We ran PW6B95-D3(BJ)//ωB97X-D3(BJ) on the gas-phase ligand exchange Al(CH3CH(CH3)O)(CH3)2 + SiH3N(CH3)2 → Al(N(CH3)2)(CH3)2 + SiH3OCH(CH3)2 (remark: not checked against measurements) and found that its reaction enthalpy at 298 K is 5.4 kJ/mol.